DFT results

scission of surface-bound CHCO into surface-bound CH and CO on W(110) by r²SCAN+rVV10//rev-vdW-DF2 (remark: not checked against measurements) → Δ_rE for separately adsorbed species -0.47 eV
surface reaction Si₂H₆(ads) + I(ads) → SiH₃SiH₂(ads) + HI(ads) on Si-terminated hexagonal MoSi₂(10-11) by optB88-vdW//rev-vdW-DF2 (remark: not checked against measurements; the surface itself rearranges; a bond is so stretched that an adsorbate may be little more than its pieces) → Δ_rE for separately adsorbed species 0.75 eV
vitreous LaAlO₃, reaction La-O + H2O → La-OH + H-O of one molecule with one La-O bond, for a single typical 2.48 Å bond, target La 8-fold coordinated by O, leaving O 4-fold by La at 94°, 98° and 147° to the bond by r²SCAN+rVV10 (remark: this method missed its lab check on reaction energies; a learned potential made the glass; other bonds change too; the search is unsure in glasses with a metal; the attacked bond doesn't fully break) → overall reaction energy from the free gas molecule and guest-free glass to the product (negative if downhill) -0.46 eV
hydroxylated α-Al₂O₃(0001) with 15.3 bridging OH/nm², reaction O-AlMe(OiPr)* → O-AlMe(OH)* + MeCH=CH2 (alkene elimination; following O-H* + AlMe2(OiPr) → O-AlMe(OiPr)* + CH4; the grafted Al is bonded to one O and one OH of the surface), 1.37 nm² supercell by HSE06-D3(BJ)//r²SCAN+rVV10 (remark: not checked against measurements) → reaction energy ΔE_r to the isolated products 0.94 eV, ΔE_rxn (adsorbed products, before desorption) 0.48 eV, energy cost of desorbing the gaseous product from the surface 0.46 eV
Al(CH₂CHCH₂)(CH₃)* fragmentation step giving Al(CH₂CHCH₂)* + CH₃* on a RhAl(110) slab with an Al/Rh mixed termination by optB88-vdW//rev-vdW-DF2 (remark: this method puts whole depositions too far uphill) → Δ_rE for separately adsorbed species 0.43 eV
Si(001)-2×1 surface with a single subsurface As atom beneath the reactive site, otherwise clean, reaction Cl* + H* → HCl(g) (recombinative desorption) at the two atoms of one dimer (Si-Cl and Si-H), 2.36 nm² supercell by rev-vdW-DF2//r²SCAN+rVV10 (remark: not checked against measurements) → reaction energy ΔE_r to the isolated products 2.65 eV
reaction Zn(C2H5)(hfac)* → Zn(hfac)* + C2H5* on Ir(111), hfac: hexafluoroacetylacetonate by RPBE//rev-vdW-DF2 (remark: this method puts whole depositions too far uphill) → Δ_rE for separately adsorbed species -0.38 eV
reaction Ti(N(CH3)2)2(NH2)(Cp)* → Ti(N(CH3)2)2(Cp)* + NH2* on N/Ti-terminated TiN(100) by RPBE//rev-vdW-DF2 (remark: this method puts whole depositions too far uphill) → Δ_rE for separately adsorbed species -0.15 eV
a-HfO₂ slab with 6.7 surface OH per nm², reaction Hf(NMe2)4 → Hf(NMe2)3* + NMe2* (Hf(NMe2)4 = tetrakis(dimethylamido)hafnium), surface cell area 1.19 nm² by r²SCAN+rVV10 (remark: not checked against measurements; one patch of a glass that a learned potential made) → reaction energy before product desorption, relative to the separated reactants -1.32 eV
a-SiO₂ slab with 4.1 surface OH per nm², reaction [C4H10O2Si]H* + Ru(EtCp)2 → [C4H10O2Si]Ru(EtCp)* + EtCpH (Ru(EtCp)2 = bis(ethylcyclopentadienyl)ruthenium) at a full inhibitor layer of butyltrihydroxysilane (bound by Si(nBu)(OH)3 + H* → SiC4H11O2* + H2O; 2.8 per nm²), less one molecule per cell,, surface cell area 1.45 nm² by optB88-vdW//r²SCAN+rVV10 (remark: not checked against measurements; one patch of a glass that a learned potential made; the separated products may be too high; the slab has a lower form) → reaction energy including product desorption, relative to the separated reactants 1.48 eV
otherwise clean Si(001)-2×1, reaction PHC(CH3)3* → PH* + H* + CH2C(CH3)2(g) (β-hydride elimination; the group's β H atom goes to a surface Si atom that is three or more bonds from its site) at the two atoms of one dimer (Si-PHC(CH3)3 and Si-H), 2.36 nm² cell by HSE06-D3(BJ)//r²SCAN+rVV10 (remark: not checked against measurements; the surface rearranged as it relaxed) → reaction energy ΔE_r to the isolated products 0.93 eV, ΔE_rxn (adsorbed products, before desorption) 0.45 eV, energy cost of desorbing the gaseous product from the surface 0.48 eV
the reaction Ta(NH3)Br* → Ta(NH3)* + Br* on N-terminated ε-TaN(10-11) by rev-vdW-DF2 (remark: this method puts whole depositions too far uphill) → Δ_rE for separately adsorbed species 0.04 eV
elementary step *RhCl₃ + *BH₂ → *RhCl₂ + *BH₂Cl on the Rh(111) surface by RPBE//rev-vdW-DF2 (remark: this method puts whole depositions too far uphill) → Δ_rE for separately adsorbed species -0.01 eV
clean copper (111) surface, reaction HfCp(NMe2)3 → C11H22HfN3* + H* (by C-H scission; HfCp(NMe2)3 = (cyclopentadienyl)tris(dimethylamido)hafnium) at a full inhibitor layer of trichloro(propyl)silane (bound by Si(nPr)Cl3 → SiC3H7Cl2* + Cl*; 2.0 per nm²), less one molecule per cell,, surface cell area 1.48 nm² by optB88-vdW//r²SCAN+rVV10 (remark: not checked against measurements; the inhibitors move aside, over an unknown barrier) → reaction energy before product desorption, relative to the separated reactants -1.11 eV
the reaction CH3CH2CH2C* → CH3CH2CHC* + H* on Al-terminated γ-TiAl(110) by r²SCAN+rVV10//rev-vdW-DF2 (remark: not checked against measurements; the slab's lower magnetic state isn't used) → Δ_rE for separately adsorbed species -0.02 eV
CH₂CHCCH* → CH₂CHCC* + H* on Al/Co-terminated CoAl(110) by rev-vdW-DF2 (remark: not checked against measurements) → Δ_rE for separately adsorbed species 0.01 eV